Computed values

RPBE run on isolated Mo adatom on Co(0001) covered with 0.25 ML of I (remark: the same calculation in r2SCAN+rVV10 missed its lab check on metal adatoms; the adatom is metastable, as it's lower once it enters or rearranges the surface; functionals disagree on its spin; the added element's arrangement is assumed) finished: adsorption energy relative to the free atom (negative = bound) = -3.577 eV
RPBE//r2SCAN+rVV10 run on hydroxylated m-HfO2(001) (7.6 bridging OH nm⁻²), reaction O-H* + O-SiH3* → (O)2SiH2* + H2 (later ligand exchange; following O-H* + SiH3(NiPr2) → O-SiH3* + HNiPr2; the grafted Si is bonded to one O of the surface), 1.06 nm² cell (remark: not checked against measurements; may be largely strain) finished: E(separated products) − E(initial state) = -0.08 eV, reaction energy excluding product desorption = 0.18 eV, ΔE for desorption of the volatile product = -0.25 eV
DD-r2SCAN run on C (Fd-3m), aluminum–nitrogen defect pair (Al_C–N_C), in its lowest form at each charge finished: charge-state -1 relaxation volume, Fermi level pinned to the valence band edge = 11.4 Å3, relaxation volume of the defect with charge -1, electron chemical potential at the CBM = 10.5 Å3, min. slope of formation energy vs. (001) biaxial tensile strain across orientational variants of the defect, q = -1, EF = VBM = -655 meV/%, maximum dE_f/dε over defect orientations for biaxial tensile strain in the (001) plane, q = -1, EF at the VBM = -474 meV/%, minimum ∂E_form/∂ε over orientations, uniaxial tension along [110] with lateral relaxation, charge state -1, Fermi level at Ev = -405 meV/%, formation energy change per unit tensile strain under [110] uniaxial stress, highest value over orientations, q = -1, EF at the valence band maximum = -221 meV/%
r2SCAN meta-GGA run on amorphous Ga-Zn oxide (Ga:Zn = 1:2), O atom (bonded to 2 Ga and 1 Zn at 1.83 to 2.03 Å) (the higher in coupling of 2 such), defect-free, quenched sample 6 (remark: such values missed their lab check; a learned potential made the glass) finished: ¹⁷O QCC (C_Q) = 5.97 MHz, EFG asymmetry parameter η = 0.86